{"formula": "Rh3Zr2Hf", "sg": "Immm", "xc": "r2SCAN", "atomic volume [Å3/atom]": 18}